| Formula | System | Functional | Remark | Thermochemical threshold energy at 0 K [eV] |
|---|---|---|---|---|
| dissociative ionization of gaseous AlOCl into AlO + Cl⁺ + 2 e⁻ by electron impact | - | PBE0-D3(BJ)//ωB97X-D3(BJ) | not checked against measurements | 17.24 |
| gas-phase ion-pair formation e⁻ + ScCl3(NCMe) → ScCl3⁻ + MeCN⁺ + e⁻ | NCMe: acetonitrile | B2GP-PLYP-D3(BJ)//ωB97X-D3(BJ) | not checked against measurements | 11.74 |
| the gas-phase dissociative electron attachment e⁻ + Al(MeCp)Me2 → Al(MeCp)Me + CH3⁻ | - | ωB97M-V//ωB97X-D3(BJ) | not checked against measurements | 3.34 |
| the gas-phase dissociative ionization e⁻ + MgCp(SH) → MgCp⁺ + SH + 2 e⁻ | - | B2GP-PLYP-D3(BJ)//ωB97X-D3(BJ) | not checked against measurements | 10.17 |
| the gas-phase dissociative electron attachment e⁻ + CF3 → CF2⁻ + F | - | CCSD(T)//ωB97X-D3(BJ) | not checked against measurements | 3.41 |
| the gas-phase dissociative ionization e⁻ + InCl(OiPr) → InCl + OiPr⁺ (rearranged) + 2 e⁻ | - | PBE0-D3(BJ)//ωB97X-D3(BJ) | not checked against measurements | 6.75 |
| polar dissociation of an isolated AlHCl molecule to AlCl⁺ and H⁻ by electron impact | - | ωB97M-V//ωB97X-D3(BJ) | not checked against measurements | 9.86 |
| gas-phase dissociative electron attachment e⁻ + SeH(SiMe3) → Se(SiMe3)⁻ + H | - | PBE0-D3(BJ)//ωB97X-D3(BJ) | not checked against measurements | 0.83 |
| the gas-phase dissociative electron attachment e⁻ + SiHBr2 → SiBr2⁻ + H | - | PBE0-D3(BJ)//ωB97X-D3(BJ) | not checked against measurements | 0.53 |
| gas-phase ion-pair formation e⁻ + SbMe2(NHMe) → SbMe(NHMe)⁺ + CH3⁻ + e⁻ | - | B2GP-PLYP-D3(BJ)//ωB97X-D3(BJ) | not checked against measurements | 8.89 |
| the gas-phase dissociative ionization e⁻ + CF3CH=CF2 → CF2=CH + CF3⁺ + 2 e⁻ | parent molecule: 1,1,3,3,3-pentafluoropropene | PBE0-D3(BJ)//ωB97X-D3(BJ) | - | 13.70 |
| gas-phase ion-pair process e⁻ + WO2(NH2) → WO2⁺ + NH2⁻ + e⁻ | - | PBE0-D3(BJ)//ωB97X-D3(BJ) | not checked against measurements | 12.83 |
| the gas-phase dissociative ionization e⁻ + Zn(OH)(Me-amd) → Zn(OH)⁺ + Me-amd + 2 e⁻ | Me-amd: N,N'-dimethylacetamidinato | B2GP-PLYP-D3(BJ)//ωB97X-D3(BJ) | not checked against measurements | 12.41 |
| gas-phase dissociative electron attachment e⁻ + AlCpH2 → AlCpH⁻ (rearranged) + H | - | B2GP-PLYP-D3(BJ)//ωB97X-D3(BJ) | not checked against measurements | 2.14 |
| SbCl2⁻ + CF3 channel of dissociative attachment to Sb(CF3)Cl2 in the gas phase | - | CCSD(T)//ωB97X-D3(BJ) | not checked against measurements; a ground state's spin is unsure | 0.40 |
| gas-phase dissociative electron attachment e⁻ + InMe(nBu) → InMe⁻ + nBu | - | ωB97M-V//ωB97X-D3(BJ) | not checked against measurements | 0.83 |
| gas-phase dissociative ionization e⁻ + Si(iBu)F3 → Si(iBu)F2 + F⁺ + 2 e⁻ | - | PBE0-D3(BJ)//ωB97X-D3(BJ) | not checked against measurements | 24.20 |
| production of O2CH⁻ plus TaCl4 by dissociative attachment of a free electron to vapor-phase TaCl4(O2CH) | - | r²SCAN-D4//ωB97X-D3(BJ) | not checked against measurements | 0.88 |
| gas-phase DEA reaction CoI(CO)2 + e⁻ → Co(CO)2 + I⁻ | - | r²SCAN-D4//ωB97X-D3(BJ) | not checked against measurements; the double hybrid and the other functionals disagree | -0.26 |
| gas-phase ion-pair formation e⁻ + WCp(NO) → W(NO)⁺ + Cp⁻ + e⁻ | - | r²SCAN-D4//ωB97X-D3(BJ) | not checked against measurements; a ground state's spin is unsure | 10.58 |
| dissociative ionization of gaseous MoCl2(OH) into MoCl(OH) + Cl⁺ + 2 e⁻ by electron impact | - | PBE0-D3(BJ)//ωB97X-D3(BJ) | not checked against measurements | 17.13 |
| gas-phase dissociative electron attachment e⁻ + SiH2Et2 → SiHEt2⁻ + H | - | PBE0-D3(BJ)//ωB97X-D3(BJ) | not checked against measurements | 2.84 |
| PtCl2(CO)⁻ + CO channel of dissociative attachment to PtCl2(CO)2 in the gas phase | - | r²SCAN-D4//ωB97X-D3(BJ) | not checked against measurements | -1.19 |
| gas-phase DEA reaction MnOCl2 + e⁻ → MnOCl + Cl⁻ | - | ωB97M-V//ωB97X-D3(BJ) | not checked against measurements; spin-contaminated | -0.89 |